* substitutional Zr at the Si site 0.4 Å below the Sc-terminated ScSi(010) surface, axes c < a < b: rev-vdW-DF2 (remark: not fully relaxed) vertical position of Zr above the clean surface's outermost atoms 0.34 angstrom, Zr displacement from the ideal lattice site 0.74 angstrom, distance from the zirconium atom to its nearest silicon neighbor 2.82 angstrom, distance from the zirconium atom to its nearest scandium neighbor 2.85 angstrom, net charge on zirconium (Bader partitioning) -0.16 e, maximum relaxation distance of any host atom 0.21 angstrom